Formula; Case; Method; Remark; Vertical level above valence band of amorphous In3GaZn2O8 (charge +1 to 0) [eV]; Relaxation energy after the vertical transition (charge +1 to 0) [eV]; Mass-weighted displacement ΔQ between the charge states (+1/0) [amu^½ Å]
Al substituting for In near the a-Al₂O₃/a-In₃GaZn₂O₈ interface; d = 0.1 Å from interface 1 into a-Al₂O₃, local coordination 5 × O; HSE06; "one site in one model; a metastable level; the glass itself may hold the carrier; this method missed its lab check; includes rebonding"; 2.39; 1.62; 13.3